{"compound": "Mg4Ag2In5", "space_group": "P2/m", "system": "(100) surface, ending in half a plane of In over In and In and, on the other side, ending in half a plane of In over Mg", "method": "r²SCAN", "average surface energy of the two slab faces [J/m2]": 0.60, "average isotropic surface stress (positive = tensile) [N/m]": 1.3}
{"compound": "(110)-oriented antiperovskite Mn3AgN surface", "system": "MnAgN-terminated, with 2 Mn beneath and, on the other side, terminated by 2 Mn, with MnAgN beneath", "method": "r²SCAN", "average surface energy of the two slab faces [J/m2]": 1.75, "average isotropic surface stress (positive = tensile) [N/m]": 0.8}
{"compound": "(100)-oriented LaVOSe2 surface", "space_group": "C2/m", "system": "terminated by a half-occupied layer of Se, with O beneath and, on the other side, terminated by a half-occupied layer of Se, with Se and 2 V beneath", "method": "r²SCAN", "average surface energy of the two slab faces [J/m2]": 0.80, "average isotropic surface stress (positive = tensile) [N/m]": 1.0}
{"compound": "(001)-oriented Pt5SnSi surface", "space_group": "P4/mmm", "system": "PtSn-terminated, with 2 Pt beneath and, on the other side, terminated by 2 Pt, with Si beneath", "method": "r²SCAN", "average surface energy of the two slab faces [J/m2]": 1.68, "average isotropic surface stress (positive = tensile) [N/m]": 3.6}
{"compound": "(0001)-oriented ordered Sr0.25Ca0.75Al2 surface", "space_group": "R3m", "system": "terminated by 3 Al, with Ca, Al, Ca, 3 Al and Ca beneath and, on the other side, Sr-terminated, with Al beneath", "method": "r²SCAN", "average surface energy of the two slab faces [J/m2]": 0.93, "average isotropic surface stress (positive = tensile) [N/m]": 1.4}
{"compound": "(100)-oriented TiNbFe4 surface", "space_group": "F-43m", "system": "terminated by a half-occupied layer of Ti, with 2 Fe beneath", "method": "r²SCAN", "average surface energy of the two slab faces [J/m2]": 2.71, "average isotropic surface stress (positive = tensile) [N/m]": 1.4}
{"compound": "Cu2InAlSeS3", "space_group": "P1", "system": "(010) surface, ending in Se over In and, on the other side, ending in Cu over S", "method": "r²SCAN", "average surface energy of the two slab faces [J/m2]": 0.48, "average isotropic surface stress (positive = tensile) [N/m]": 0.1}
{"compound": "(010)-oriented Sc4AsTe3 surface", "space_group": "Cmmm", "system": "Sc2AsTe-terminated, with Sc beneath and, on the other side, Sc-terminated, with 2 Te beneath", "method": "r²SCAN", "average surface energy of the two slab faces [J/m2]": 0.47, "average isotropic surface stress (positive = tensile) [N/m]": 1.7}
{"compound": "(11-20)-oriented Nb3AsTe3 surface", "space_group": "P6_3/m", "system": "terminated by Te (out of NbTe2), with Nb beneath and, on the other side, Te-terminated, with Nb, NbTe (out of NbTe2) and NbTe2 beneath", "method": "r²SCAN", "average surface energy of the two slab faces [J/m2]": 0.91, "average isotropic surface stress (positive = tensile) [N/m]": 0.5}
{"compound": "(100)-oriented Cu2C3S3 surface", "space_group": "P-1", "system": "Cu-terminated, with S beneath and, on the other side, S-terminated, with Cu beneath", "method": "r²SCAN", "average surface energy of the two slab faces [J/m2]": 0.30, "average isotropic surface stress (positive = tensile) [N/m]": 0.3}
{"compound": "(101)-oriented La14MgIn surface", "space_group": "P4/mmm", "system": "La7In-terminated, with La7Mg beneath and, on the other side, La7Mg-terminated, with La7In beneath", "method": "r²SCAN", "average surface energy of the two slab faces [J/m2]": 0.72, "average isotropic surface stress (positive = tensile) [N/m]": 0.4}
{"compound": "(110)-oriented Nd2AlGe6 surface", "space_group": "C2/m", "system": "terminated by 2 Ge, with 2 Ge beneath and, on the other side, Ge-terminated, with Nd beneath", "method": "r²SCAN", "average surface energy of the two slab faces [J/m2]": 0.87, "average isotropic surface stress (positive = tensile) [N/m]": 1.1}